Hf5ZrCN5 (Cm, No. 8) was studied in PBEsol, where its volume equals 12 Å³/atom. Within PBEsol, ordered CoGe0.5Si0.5 (P2_1, No. 4) is found to have a volume of 11 Å³/atom.